Simulation summary

Compound, Functional, Remark, Result
a single Ag adatom at a B step (with a triangular microfacet) of Co(0001), RPBE, -, dNN(Co) at the step foot 2.71 Å; net Bader charge at the bottom of the step -0.06 e; absolute Hirshfeld spin moment at the foot of the step 0.01 μ_B
a single Co adatom on Mo(110) with Co in a quarter of its top layer, DFT-PBEsol, the added element's arrangement is assumed, "closest Co separation at the energetically most favourable adsorption site 2.21 Å; adatom height at the lowest-energy site, relative to the outermost atom of the clean surface 1.37 Å; net Bader charge at the lowest-energy adsorption site -0.28 e; absolute Hirshfeld spin moment of the adatom at its most stable site 1.42 μ_B"